DFT results

| formula | system | method | remark | thermodynamically stable charge state for EF at the GaN valence band maximum [e] | stable charge state at the CBM of GaN [e] |
|---|---|---|---|---|---|
| oxygen vacancy near the Al2SiO5/GaN(0001) interface | 1.1 Å from the N-face GaN (000-1) interface (interface 2) into the amorphous Al2SiO5 | TASK | one site in one model; shallow levels aren't counted; a lower structure may be missing | 2 | 0.00 |
| interstitial H near the Si3N4/GaN(1-100) interface | 5.8 Å into the GaN from interface 2, bonded to 1 Ga + 1 N at charge +1, bonded to 3 Ga at charge -1 | HISS | one site in one model; shallow levels aren't counted | 1 | -1 |
| Ga dangling bond with three N back-bonds plus an added S atom near the interface between SiO2 and the polar faces of GaN | 0.7 Å deep in GaN, interface 1, Ga-face (0001) GaN/SiO2 | HSE06 | one site in one model; shallow levels aren't counted; a lower structure may be missing; the passivant also bonds to other atoms | 1 | -1 |
| nitrogen vacancy near the Al2O3/GaN(0001) interface | 6.2 Å deep in GaN, interface 2, N-face (000-1) GaN/Al2O3 | HISS | one site in one model; shallow levels aren't counted | 3 | -1 |
| H interstitial near where pseudomorphic Al0.5Ga0.5N meets the (0001) face of GaN | 0.1 Å into the Al0.5Ga0.5N from interface 2, the N face, (000-1), of GaN against Al0.5Ga0.5N, bonded to 1 Ga + 1 N at charge +1, bonded to 2 Al + 1 Ga at charge -1 | r2SCAN | one site in one model; shallow levels aren't counted | 1 | -1 |